First-principles data

compound	functional	remark	segregation energy referenced to the identical defect in bulk TaN (negative values favor segregation) [eV]
diffusion of the O interstitial or interstitialcy along the (11-21) twin boundary in WC-type TaN	r2SCAN	not checked against measurements	-1.24